Compound & Symmetry & Theory & Result \\
\hline
orthorhombic W$_2$IrRh$_5$ & Amm2, orthorhombic & DFT-r2SCAN & average distance between Rh and its 12 nearest neighbours 2.712 angstrom \\
monoclinic La$_2$Co$_2$RhNi & C2/m, monoclinic & DFT-PBEsol & average distance between Rh and its 12 nearest neighbours 2.803 angstrom; average distance between Co and its 12 nearest neighbours 2.800 angstrom \\
orthorhombic Al$_2$Co$_3$RhNi$_2$ & Fmmm, orthorhombic & DFT-PBEsol & average distance between Rh and its 12 nearest neighbours 2.535 angstrom \\